formula, symmetry, theory, calculated band gap [eV], expt.
HgW2Se2S2, R-3m, HSE06, 0.8, -
SnV4O12, C2, HSE06, 4.4, -
strontium oxyapatite (Sr10O(PO4)6), -, HSE06, 3.9, -
Zn3(BO3)2, Pnnm, HSE06, 4.7, -
UV2O8, Pnma, HSE06, 3.9, -
wurtzite BP, P6_3mc, r²SCAN+rVV10, 1.1, BP (F-43m): band gap = 2.0 eV (298 K)
In2O3, R-3m, DD-r²SCANH with spin-orbit coupling, 3.2, "In2O3 (cubic bixbyite, Ia-3): optical gap = 3.75 eV"
Cu(HSO4)2, P2_1/c, r²SCAN+U+rVV10, 2.2, -
MgZnGaBr7, Cc, HSE06, 4.0, -
Sc2Si2Te3S3, P1, HSE06, 1.7, -
Al2Te2Se, Cc, r²SCAN+rVV10, 2.5, -
CrSiTeO8, P21/c, HSE06, 3.6, -
Sr3BeO4, Pbcm, HSE06, 5.0, -
Li2SrBr4, P4_122, HSE06, 5.8, -
AgP3O8, P-1, HSE06, 4.5, -
SrCaSiO4, Pnma, HSE06, 5.7, -